DFT results

Within PET-OMAD-S (machine-learned potential), the (10-10) surface plane of Ga2RhSr6 [No. 189] (15.3 Å film) is found to have a surface formation energy of 0.41 J m-2.

Within r²SCAN, the (001) surface plane of SiTiZr [No. 139] (7.3 Å film) is found to have a surface formation energy of 1.81 J m-2.

Within HSE06, the (110) surface of Ba2LaAu [P4mm] (11.1 Å film) (remark: doubtful: it includes the strain energy of another functional's geometry) is found to have a surface formation energy of 0.39 J m-2.

The (11-20) surface plane of BaGePtSr [No. 160] (4.4 Å film) was studied in SevenNet-l3i5 (machine-learned potential), where its surface formation energy equals 0.43 J m-2.

The (001) surface plane of BaGePd [No. 198] (13.5 Å film) was studied in WC (remark: doubtful: it includes the strain energy of another functional's geometry), where its surface formation energy equals 1.03 J m-2.

The (10-10) surface plane of NiP2W [No. 194] (14.4 Å film) was studied in r²SCAN, where its surface formation energy equals 1.88 J m-2.

Within MACE-MPA-0+D3(BJ) (machine-learned potential), the (001) surface plane of alpha-cristobalite germanium(IV) oxide [No. 92] (7.2 Å film) is found to have a surface formation energy of 1.51 J m-2.

Within BEEF-vdW, the (110) surface plane of AsHSr [No. 11] (9.5 Å film) (remark: doubtful: it includes the strain energy of another functional's geometry) is found to have a surface formation energy of 0.36 J m-2.

The (11-20) surface plane of HfP2Pd2 [No. 164] (7.8 Å film) was studied in LDA (remark: doubtful: it includes the strain energy of another functional's geometry), where its surface formation energy equals 1.51 J m-2.

Within HSE06, the (001) surface plane of SnTe3 [No. 129] (12.9 Å film) (remark: doubtful: it includes the strain energy of another functional's geometry) is found to have a surface formation energy of 0.07 J m-2.

Within HISS, the (110) surface plane of PdRh3 [No. 123] (3.8 Å film) (remark: doubtful: it includes the strain energy of another functional's geometry) is found to have a surface formation energy of 2.35 J m-2.

Within r²SCAN, the (11-20) surface plane of Au2BiSn [No. 187] (4.5 Å film) is found to have a surface formation energy of 0.48 J m-2.

The (10-10) surface plane of Al3Ca2Cu [No. 194] (14.5 Å film) was studied in PBEsol, where its surface formation energy equals 0.95 J m-2.

Within PET-OMAD-S+D3(BJ) (machine-learned potential), the (110) surface plane of ordered Rb0.5K0.5Cl [No. 225] (10.8 Å film) is found to have a surface formation energy of 0.38 J m-2.

The (11-20) surface plane of Ag2BiPSr2 [No. 156] (4.6 Å film) was studied in HSE06 (remark: doubtful: it includes the strain energy of another functional's geometry), where its surface formation energy equals 0.54 J m-2.

Within SevenNet-0 (machine-learned potential), the (001) surface plane of Al2NiSc [No. 63] (10.0 Å film) is found to have a surface formation energy of 1.52 J m-2.

The (110) surface of TaV2Ru [F-43m] (4.3 Å film) was studied in LDA (remark: doubtful: it includes the strain energy of another functional's geometry), where its surface formation energy equals 3.06 J m-2.

The (100) surface plane of AgAu8Pd2 [No. 12] (14.0 Å film) was studied in HISS (remark: doubtful: it includes the strain energy of another functional's geometry), where its surface formation energy equals 1.30 J m-2.

Within WC, the (11-20) surface plane of CaGa2LaPd4 [No. 187] (4.4 Å film) (remark: doubtful: it includes the strain energy of another functional's geometry) is found to have a surface formation energy of 1.20 J m-2.

Within MACE-MPA-0 (machine-learned potential), the (101) surface plane of AlAuS2 [No. 84] (12.5 Å film) is found to have a surface formation energy of 0.32 J m-2.

The (10-10) surface of YPt2Ga [P63/mmc] (11.3 Å film) was studied in SevenNet-l3i5 (machine-learned potential), where its surface formation energy equals 1.47 J m-2.

Within PET-OMat-S (machine-learned potential), the (110) surface plane of AlCo2NiPt2 [No. 99] (7.6 Å film) is found to have a surface formation energy of 2.00 J m-2.

Within PET-OMat-S (machine-learned potential), the (10-10) surface plane of PtSnU [No. 189] (19.0 Å film) is found to have a surface formation energy of 1.05 J m-2.

Within PET-OMat-S (machine-learned potential), the (101) surface plane of CrGe3Ti4 [No. 140] (4.4 Å film) is found to have a surface formation energy of 1.67 J m-2.

Within r2SCAN+SOC, the (101) surface plane of AuBaNiP [No. 129] (11.0 Å film) (remark: doubtful: it includes the strain energy of another functional's geometry) is found to have a surface formation energy of 0.72 J m-2.

The (001) surface of La3PSe2 [Immm] (12.8 Å film) was studied in r2SCAN+SOC, where its surface formation energy equals 0.80 J m-2.

Within r²SCAN, the (11-20) surface plane of LiLuTe2 [No. 164] (4.2 Å film) is found to have a surface formation energy of 0.37 J m-2.

The (10-11) surface plane of GaMg3 [No. 166] (10.4 Å film) was studied in PET-OMAD-S (machine-learned potential) (remark: doubtful: the cells may differ in a second way, such as a distortion that only some of them made, so their differences needn't come from the stated change), where its surface formation energy equals 0.61 J m-2.

The (100) surface plane of AlCo2Ni [No. 119] (7.3 Å film) was studied in LDA, where its surface formation energy equals 2.77 J m-2.

Within HSE06, the (110) surface plane of dialuminum triselenide [No. 44] (14.5 Å film) is found to have a surface formation energy of 0.39 J m-2.

The (001) surface plane of Pt4Rh5 [No. 139] (5.8 Å film) was studied in r²SCAN, where its surface formation energy equals 2.34 J m-2.

The (110) surface plane of IrTaTi2 [No. 123] (4.4 Å film) was studied in r²SCAN, where its surface formation energy equals 2.20 J m-2.